First-principles data

## a-InZnO (In:Zn = 1:3), Zn atom (bonded to 4 O; 2.43 Å from the defect) at an O vacancy (charge +2; the missing O was bonded to 1 In and 3 Zn; nearest metals Zn at 2.2 Å, Zn at 2.4 Å, Zn at 2.4 Å, In at 2.6 Å and Zn at 3.1 Å)
r²SCAN results
remark: such values missed their lab check; a learned potential made the glass
⁶⁷Zn quadrupole coupling C_Q (eQV_zz/h): 44.9 MHz
η (EFG): 0.19